Compound  Space group  Case  Functional  Remark  CBM effective mass [mₑ]
Y2BiSbO8  Cmmm  -  LDA  doubtful: the gap is so narrow that the bands may be inverted  0.27
LiSr4B3N6  Im-3m, #229  -  AK13  -  0.54
LiBa2CuP2  P-6m2, #187  -  r²SCAN  -  0.52
Ba4NaAgLi2Te4F4  I-42m, #121  -  LDA  -  0.26
BeHgZnTe3  Imm2, #44  -  LDA  -  0.07
KPtO6I  P312, #149  -  GGA-PBEsol  -  1.23
SnGe3Se4S4  P1, #1  -  TM  -  0.65
Pb5CdS6  C2/m, #12  -  EV93  doubtful  0.26
Ga2SnI6  R3, #146  -  MS0  doubtful  0.60
BeZnTe2  Pmc2_1, #26  -  WC  -  0.32
GeGaSbSe  P3m1, #156  two-dimensional crystal, 1L  LDA  -  0.15
Cs3RbPd2Se4  Cm, #8  -  GGA-PBEsol  -  0.88
Ga2TeS  -  two-dimensional crystal  r²SCAN  -  0.23
Cd4S3Te  Cm, #8  -  LDA  doubtful: the gap is so narrow that the bands may be inverted  0.07
Cs2PdSe2  Pbam  -  r2SCAN+D3(BJ)  -  0.78
AgSbO2  P2_1/m, #11  -  r²SCAN  -  0.57
MgZnGeSi2O8  Cm  -  GGA-PBEsol  -  0.38
InGaSe2  Pmma, #51  two-dimensional crystal, 2-layer-thick film  r2SCAN+D4  -  0.17
MgZnSe2  Pna2_1, #33  -  PBEsol+U  -  0.15
Pb4CdS5  I4, #79  -  GGA-PBEsol  -  0.20
NbSe2IBr  P-1, #2  two-dimensional crystal, 2-layer-thick film  r2SCAN+D3(BJ)  -  1.11
RhBr3  C2/m  sheet, 3 layers  HISS  -  2.60
SrMgZn3O5  Cm, #8  -  r²SCAN  -  0.29
Pb6Se5Te  P-3m1, #164  -  MS0  doubtful  0.14